## a 6-layer stack of WSe2 in AbA CaC AbA CaC AbA BcB stacking, sites lettered from the bottom, anions in capitals
HSE06 on r2SCAN+rVV10 geometries results
remark: not checked against measurements
calculated energy gap: 1.61 eV

## Y-doped polar orthorhombic HfO2 (Pca2₁) with Y on 6.25% of cation sites and charge-compensating vacancies on 1.56% of O sites, Hf30Y2O63 SQS (one configuration), (001) film strained biaxially by -3%, collective polarization reversal, anions crossing the cation planes, Pbcm-mediated
HSE06 on r2SCAN+rVV10 geometries results
calculated energy gap (at the transition state): 4.69 eV